Hf3ZrO8 in P-4m2; DFT-PBEsol; cell volume per atom: 11 Å3/atom